Calculated properties

According to PET-OMAD-S (machine-learned potential), gallium(III) arsenide has a formation energy of -0.31 eV atom⁻¹. Experimentally, it has a formation enthalpy of -71 kJ/mol (298 K). At the DFT-LDA level, Td-tantalum iridium tetratelluride (remark: doubtful: it includes the strain energy of another functional's geometry) shows a formation energy of -0.25 eV atom⁻¹. According to SevenNet-l3i5 (machine-learned potential), CdSnO3 in C2/m has a formation energy of -1.35 eV atom⁻¹. According to r²SCAN, monoclinic antimony(III) phosphate in P21/m (remark: doubtful: it includes the strain energy of another functional's geometry) has a formation energy of -1.97 eV atom⁻¹. At the GGA-PBEsol level, rhombohedral CaAlBSnO6 in R3 shows a formation energy of -2.46 eV atom⁻¹. At the AM05 level, rhombohedral lithium tantalum niobium oxide Li2TaNbO6 in R-3 (remark: doubtful: it includes the strain energy of another functional's geometry) shows a formation energy of -2.65 eV atom⁻¹. According to vdW-DF-cx, monoclinic NbMoSi3C5 in Cm (remark: doubtful: it includes the strain energy of another functional's geometry) has a formation energy of 0.25 eV atom⁻¹. According to GGA-PBE, triclinic Na4MgZnSi2O8 in P1 has a formation energy of -2.29 eV atom⁻¹. At the r²SCAN level, Sr2HfNbO6 in P21/c (remark: doubtful: it includes the strain energy of another functional's geometry) shows a formation energy of -3.41 eV atom⁻¹. At the DFT-LDA level, trigonal hafnium zirconium nitride HfZr2N3 in P-3m1 shows a formation energy of -2.20 eV atom⁻¹. According to PET-OMat-S (machine-learned potential), W2Mo2STe7 in Pm (remark: doubtful: it includes the strain energy of another functional's geometry) has a formation energy of -0.22 eV atom⁻¹. According to SevenNet-l3i5 (machine-learned potential), tetragonal magnesium mercury telluride MgHg3Te4 in I-42m has a formation energy of -0.34 eV atom⁻¹.